Simulation summary

Formula, Space group, System, Method, Remark, Result
hexagonal Nb₃CN₂, P6̄m2, "W replacing Nb (W_Nb) (next to 3 C and 3 N), sublattice concentration 1/12", PW91, -, density of states within about 0.4 eV of the Fermi level 0.337 states/eV per atom
B2 ruthenium aluminide, Pm3̄m, "(110) surface plane, thickness t = 8.5 Å", GGA-PBEsol, -, density of states within about 0.2 eV of the Fermi level 0.876 states/eV per atom
monoclinic CuW₂Ti₂, Cm, "neutral Cu vacancy defect (Vac_Cu), 25-atom supercell, referenced to the pure elements", SevenNet-0 (machine-learned potential), doubtful: it relaxed to a cell whose proportions differ from the given one's by over 8%, formation energy 1.61 eV
rock-salt ZrN, Fm-3m, "(110) surface, 4.9 Å film", GGA-PBE, -, mean distance to the nearest neighbour 2.229 Å; distance between the film's outermost nuclei 3.102 Å; shortest distance between two atoms 2.211 Å
trigonal Al₃Pt₂, P3̄m1, "neutral Pt vacancy defect (Vac_Pt), supercell of 30 atoms", r²SCAN, doubtful, density of states within about 0.4 eV of the Fermi level 0.209 states/eV per atom
hexagonal LiRbO, P6₃/mmc, "(112̄0) surface plane, thickness t = 5.1 Å", DFT-LDA, -, electron affinity 1.76 eV
monoclinic Hf₄Se₅Te₃, Cm, -, SCAN, doubtful: it includes the strain energy of another functional's geometry, formation energy -1.22 eV/atom
C (carbon), -, "substitutional N atom (N_C) in a sheet, sublattice concentration 1/54", r²SCAN+D3(BJ), doubtful, substitution energy 0.54 eV
orthorhombic AlCo₂Ir, Immm, "(010) surface plane, thickness t = 8.2 Å", GGA-PBEsol, -, mean distance to the nearest neighbour 2.455 Å; distance between the film's outermost nuclei 6.949 Å; shortest distance between two atoms 2.396 Å
cubic Co₄TiZr₃Sb₄, P4̄3m, -, GGA-PBEsol, -, mean electron effective mass 1.77 m_e
LiBiO3, R-3c, -, GGA-PBEsol, -, lattice constant a 5.405 Å; lattice constant c 14.22 Å; density 7.308 g/cm³; mean distance to the nearest neighbour 1.952 Å; mean distance from Li to its 3 nearest neighbours 1.912 Å
trigonal GeSi₅, P3m1, "neutral Si vacancy defect (Vac_Si) (site 3 of 5), supercell of 24 atoms", GGA-PBE, -, mean outward shift of the defect site's first shell of neighbours 0.406 Å; largest shift of a host atom 0.692 Å